Computed values

| formula | symmetry | case | theory | remark | result |
|---|---|---|---|---|---|
| hexagonal ordered Ge₁.₅Si₁.₅N₄ | P6̄ | Al_Ge defect, x_Al = 16.7% | PBEsol | doubtful: the moment doesn't fit the electron count, so bands are partly filled on this k-mesh | total magnetization of the cell 0.773 μB; max. atomic spin moment m_s 0.178 μB |
| trigonal GaB₂AsSb₂ | P3m1 | Si_B defect (next to 3 As and 1 Sb), 1 of 8 replaced | PBE | - | unit-cell parameter a 3.896 Å; unit-cell parameter c 9.613 Å; doped-site bond distance d_avg, averaged over the 4 nearest neighbours 2.548 Å; relative change in mean atomic volume 4.427 % |